Computed values

CuFe2ZrHf (Cc) by r2SCAN+rVV10 -> volume 15.1 Å³/atom